Computed values

At the DFT (LDA) level, a neutral Pb vacancy (site 4 of 6) in Pb6SnSSe6 (space group Cm) (42-atom cell, from the pure elements) (remark: doubtful: it includes the strain energy of another functional's geometry) shows a formation energy of 2.27 eV.
At the DFT-r2SCAN level, a neutral V_As center (site 2 of 6) in ordered In₀.₁₂₅Al₀.₈₇₅As (space group Pmm2, No. 25) (32-site supercell, all Δμ = 0 relative to the elemental phases) shows a formation energy of 4.75 eV.
At the r2SCAN+SOC level, a neutral Bᵢ center in Mo6 Nb1 Ta5 (space group Immm, No. 71) (24-site supercell, all Δμ = 0 relative to the elemental phases) (remark: doubtful: it includes the strain energy of another functional's geometry) shows a formation energy of 1.22 eV.
According to DFT-PBEsol, neutral vanadium on the palladium site (site 1 of 2) in Cu3 Pd4 V1 (space group Pmma, No. 51) (32-site supercell, all Δμ = 0 relative to the elemental phases) (remark: doubtful: the cells may be in different spin or electronic states, so their differences needn't come from the stated change) has a formation energy of 0.75 eV.